According to ensemble Monte Carlo (on r²SCAN's valleys corrected by HSE06), inverse spinel SnMg2O4 (Imma, #74) has a percentage fall in electron velocity from its maximum on doubling the field of 26 %, a peak electron drift velocity of 2.47 10⁷ cm/s, an electric field to reach 90% of the maximum electron drift velocity of 440 kV/cm, a μe along the field (Monte Carlo) of 280 cm2/V·s, a threshold field Eth for peak electron velocity of 600 kV/cm and an average energy per electron in an electric field of 300 kV/cm of 0.100 eV.